First-principles data

Calculations on Al on B's site next to Si on B's site in h-BN (P63/mmc) (at the measured lattice, charge 0, spin 1/2, about C1 symmetry, nucleus: N with 2 B at 1.42 to 1.44 Å and 1 Si at 1.70 Å, 1.7 Å from the atom with the most spin) with r²SCAN on HSE06 geometries yield a CQ(¹⁴N) of -1.03 MHz and a Voronoi spin population of the atom of 0.051 electrons.
Calculations on Zn on Al's site next to interstitial H in wurtzite AlN (P63mc) (charge -1, spin 1/2, about Cs symmetry, nucleus: N with 3 Al at 1.84 to 1.88 Å, 1 Zn at 2.04 Å and 1 H at 2.07 Å, 2.07 Å from the atom with the most spin, mean of 2 alike) with DD-PBE0 on HSE06 geometries (remark: this charge is never the stable one; the sign means little, as η is near 1) yield a CQ(¹⁴N) of 0.41 MHz.